DFT results

Task: estimate the vdW-DF2 result for the (110) surface of half-Heusler MgPdSb (F-43m) (6.6 Å film).
Answer: density of states within about 0.2 eV of the Fermi level 0.611 states/eV per atom

Task: estimate the r2SCAN result for a Fᵢ⁰ center in rhombohedral ScF₃ (R-3c) (32-atom cell, Sc-rich) (remark: doubtful: it includes the strain energy of another functional's geometry).
Answer: defect formation energy 6.34 eV